Calculated properties

crystal & system & theory & nearest-neighbour Sc–O distance, charge state +2 [Å] & Sc displacement from the ideal lattice site, charge state +2 [Å] & nearest-neighbour Sc–O distance, charge state 0 [Å] & Sc displacement from the ideal lattice site, charge state 0 [Å] & nearest-neighbour Sc–O distance, charge state -1 [Å] & Sc displacement from the ideal lattice site, charge state -1 [Å] \\
\hline
A-type La2O3 & Sc substitutional on La & r2SCAN meta-GGA & 2.00 & 0.43 & 2.02 & 0.48 & 2.01 & 0.47 \\